When MoCl5 adsorbed on a full inhibitor layer of phenylphosphonic acid (bound by PhPO3H2 → PC6H6O3* + ½ H2; 4.5 per nm²), less one molecule per cell, on bare TiN(100) (1.78 nm² cell, gas at 10 Pa) is calculated with transition-state theory on r2SCAN+rVV10 (remark: not checked against measurements; each molecule is taken to wait as the bound ion; the adsorbed precursor is ionized, so this holds only at about one per cell; with estimated vibrations), the common logarithm of the fraction of sites occupied by the intact molecule at equilibrium at 400 °C, disregarding reactions is 0.0.

We ran transition-state theory on ωB97M-V//r2SCAN+rVV10 on tetrakis(ethylmethylamido)hafnium adsorbed on amorphous SiO2 surface with a Si-CH3 density of 4.1 nm⁻² (1.45 nm² supercell, gas pressure 10 Pa) (remark: not checked against measurements; one patch of a glass that a learned potential made; the slab may have a lower form) and found that its common logarithm of the fraction of sites occupied by the intact molecule at equilibrium at 250 °C, disregarding reactions is -6.8.

When H2O adsorbed on a full inhibitor layer of trimethoxy(phenyl)silane (bound by SiPh(OMe)3 + H* → SiC8H11O2* + CH4O; 2.5 per nm²) on amorphous HfO2 with 6.7 OH/nm² (1.19 nm² supercell, gas pressure 10 Pa) is calculated with transition-state theory on optB88-vdW//r2SCAN+rVV10 (remark: r2SCAN+rVV10 missed its lab check on layers' densities and losses; one patch of a glass that a learned potential made), the common logarithm of the fraction of sites occupied by the intact molecule at equilibrium at 250 °C, disregarding reactions is -6.6.

We ran transition-state theory on r2SCAN+rVV10 on MoOF4 adsorbed on a full inhibitor layer of butanethiol (bound by BuSH → C4H9S* + ½ H2; 6.1 per nm²) on clean tungsten (110) surface (1.48 nm² supercell, gas pressure 10 Pa) (remark: not checked against measurements; the adsorbed precursor is ionized, so this holds only at about one per cell; with estimated vibrations) and found that its common logarithm of the fraction of sites occupied by the intact molecule at equilibrium at 400 °C, disregarding reactions is -3.3.